{"formula": "GeSc2Se3S", "sg": "Imm2, no. 44", "xc": "DFT-PBE", "electron effective mass [m0]": 0.46}
{"formula": "Sb2SeSTe", "sg": "Pm, no. 6", "xc": "PBE+D3(BJ)", "electron effective mass [m0]": 0.21}